Computed values

amorphous HfO2 with 6.7 OH per nm², then modified (added HCl: 0.8 per nm²), recoil ejection of HfCl from the surface, entire HfCl fragment knocked perpendicularly away from the surface, initially held by 6 Hf–O bonds with its Hf atom 3.26 Å lower than the highest atom, lateral cell area 1.19 nm², 0 K by r2SCAN (remark: a learned potential made the glass) → mean length of its Hf-O bonds to the surface (before the kick) 2.19 Å, Hf-Cl bond length within the group (before the kick) 2.61 Å, total Bader charge of the group (before the kick) 1.87 e, Bader charge of the kicked Hf (before the kick) 2.62 e, mean Bader charge of the O bonded to it (before the kick) -1.30 e